DFT results

BLYP gives the (110) facet of MgNi2Al (Fm-3m) (4.1 Å film) an electron work function of 3.5 eV.